First-principles data

When AlCl3 adsorbed on Ru(0001) is calculated with optB88-vdW//rev-vdW-DF2 (remark: the same calculation in rev-vdW-DF2 missed its lab check; some starts fell apart, so it may be short-lived), the adsorption energy, with more negative values meaning stronger binding is -2.30 eV and the formation energy referenced to solid Al and gas-phase HCl and H$_2$ is -5.59 eV. We ran rev-vdW-DF2//r2SCAN+rVV10 on disilazane adsorbed on α-cristobalite SiO2(101) with 4.9 single silanols per nm² (adsorbed without dissociation, 0.61/nm²) (remark: the same calculation in r2SCAN+rVV10 missed its lab check) and found that its E$_{ad}$ (negative values indicate attraction to the surface) is -0.60 eV. When AlMe3 adsorbed on Si(111), with one Cl on each top Si atom (coverage 0.87 per nm², intact) is calculated with ωB97M-V//r2SCAN+rVV10 (remark: not checked against measurements; counts from the monomer, though the vapour can be largely dimers; at best metastable, as a reacted form is lower in r2SCAN+rVV10), the E$_{ad}$ (negative values indicate attraction to the surface) is -0.42 eV. When MeOH adsorbed on hydroxylated monoclinic HfO2(-111), with 2.3 terminal OH and 2.3 bridging OH per nm² (adsorbed without dissociation, 0.76/nm²) is calculated with ωB97M-V//r2SCAN+rVV10 (remark: not checked against measurements), the E$_{ad}$ (negative values indicate attraction to the surface) is -1.46 eV. When hydroxylated α-Al$_2$O$_3$(0001) (15.3 bridging OH per nm²) with adsorbed CHF$_3$ (adsorbed without dissociation, 0.73/nm²) is calculated with r2SCAN+rVV10 (remark: not checked against measurements), the E$_{ad}$ (negative values indicate attraction to the surface) is -0.41 eV. When MoOBr$_3$_ads on molybdenum (111) is calculated with rev-vdW-DF2 (remark: this method missed its lab check; some starts fell apart, so it may be short-lived), the adsorption energy, with more negative values meaning stronger binding is -5.64 eV and the formation energy (reference phases: Mo(s), HBr(g), H$_2$O(g), H$_2$(g)) is -6.33 eV.